Simulation summary

We ran r2SCAN+rVV10 on a Bi₃AuSe₂(010) slab (space group Cmmm, no. 65) and found that its γ_surf is 0.23 J/m2.